First-principles data

Crystal; Space group; Case; Method; Remark; Result; experiment
Nb5Si3 (niobium silicide); Fmmm; -; rVV10; -; N(E) within ~0.4 eV of EF 0.422 states/eV per atom; -
TiRh5 intermetallic; Cmmm; manganese substitutional on titanium (Mn_Ti), 1/6 substitution; r²SCAN+rVV10; -; "N(E) within ~0.4 eV of EF 0.996 states/eV per atom; electron spin polarization in an energy window around EF 4.47 %; net spin magnetic moment per cell 2.676 Bohr magnetons; max. atomic spin moment ms 3.819 Bohr magnetons"; -
S1 Se3 Sn2; P3m1; neutral antisite tin on the sulfur sublattice (Sn_S) (site 1 of 2), cell size N_atoms = 36; RS-DDH; -; "calculated largest Eg near the Fermi energy 0.422 eV; calculated energy gap between occupied and unoccupied states 0.059 eV"; -
H2 I1 La1; R-3m; two-dimensional (2D) nanosheet, 2-layer stack; r²SCAN+rVV10; -; ionization potential 6.3 eV; -
CdP2; Pna21; Au substituting for Cd, 12.5% Au; r²SCAN; -; "calculated largest Eg near the Fermi energy 1.474 eV; calculated energy gap between occupied and unoccupied states 0.000 eV"; undoped CdP2 (phase not stated): band gap 2.02 eV
PtSbTe; P213; -; GGA-PBEsol; -; cell volume per atom 23 Å³/atom; -
Ge3 La4 O2 Sn1 Y4; Amm2; -; r²SCAN; -; "N(E) within ~0.4 eV of EF 0.746 states/eV per atom; enthalpy of mixing ΔH_mix from the I4/mmm end members La2Y2Sn2O and La2Y2Ge2O 7.408 meV per atom"; -
Mn4SnO8; C2/m; neutral O vacancy (site 2 of 3), 26-atom cell; LAK; not the ground state; "net spin magnetic moment per cell 34 Bohr magnetons; max. atomic spin moment ms 4.511 Bohr magnetons"; -
Pb3O4 (lead oxide); Pbam; lutetium substitutional on lead (Lu_Pb) (site 2 of 2), 1/12 substitution; r²SCAN; -; energy of substitution -4.4 eV; -
MgPt2Ni; I4/mmm; (100) surface, 3.9 Å film; r²SCAN; doubtful; "N(E) within ~0.2 eV of EF 0.828 states/eV per atom; electron spin polarization in an energy window around EF -40.28 %"; -
BaAgInP2; C2/m; -; HSE; -; calculated minimum direct band gap 0.798 eV; -
ZrTi2Sn2S10 (zirconium titanium tin sulfide); -; two-dimensional (2D) nanosheet; N12; -; ionization potential 6.4 eV; -
Ta10Ga6C (tantalum gallium carbide); P-31m; -; r²SCAN+D3(BJ); -; N(E) within ~0.4 eV of EF 0.422 states/eV per atom; -
TiSi; C2/c; -; LAK; -; N(E) within ~0.4 eV of EF 0.421 states/eV per atom; -
MgLaCuZn; F-43m; Ag substituting for Mg, 1 in 8; SevenNet-l3i5 (machine-learned potential); -; energy of substitution 0.3 eV; -
Pt2Cu intermetallic; Pnma; (001) face, thickness t = 16.2 Å; r²SCAN; -; work function 5.0 eV; -
RuCo2Ni3Al6 intermetallic; Pmm2; neutral antisite ruthenium on the cobalt sublattice (Ru_Co) (next to 8 Al, 3 Co and 3 Ni), cell size N_atoms = 24; GGA-PBEsol; -; N(E) within ~0.4 eV of EF 0.394 states/eV per atom; -
Fe3Ni4Al intermetallic; I4/mmm; -; GGA-PBEsol; -; "theoretical density 8.133 g/cm³; average distance from each atom to its closest neighbor 2.470 angstrom; average bond length from Al to its 12 closest atoms 2.500 angstrom"; -
Au1 Sb4 Te7; P-3m1; lead substitutional on antimony (Pb_Sb) (site 2 of 2), 1/12 substitution; r²SCAN+rVV10; -; N(E) within ~0.4 eV of EF 0.383 states/eV per atom; -
Ta2Ti3C5 (tantalum titanium carbide); Immm; (010) face, thickness t = 8.7 Å; BEEF-vdW; -; N(E) within ~0.2 eV of EF 0.232 states/eV per atom; -
CrB-type NiB; -; oxygen substitutional on boron (O_B), O doping level: 8.33%; HSE; -; N(E) within ~0.4 eV of EF 0.219 states/eV per atom; -
IrCoGe2 (iridium cobalt germanide); Fm-3m; (110) face, thickness t = 8.5 Å; optB86b-vdW+SOC; -; net magnetization 0.1 μB per atom; -
Mg2CdHgZn4Te8; Amm2; -; r²SCAN; -; "directional harmonic mean hole mass ⟨1/mh*⟩⁻¹ 0.274 m₀; enthalpy of mixing ΔH_mix from the I-42m end members MgCdZn2Te4 and MgHgZn2Te4 -0.007 meV per atom"; -
Sc2HfZn6 intermetallic; P6/mmm; -; PET-OMAD-S (machine-learned potential); -; "shear modulus (VRH average) 54.19 GPa; Young's modulus (Voigt–Reuss–Hill average) 135.5 GPa; C11 187.1 GPa; C12 54.30 GPa; C13 57.07 GPa; C33 119.8 GPa"; -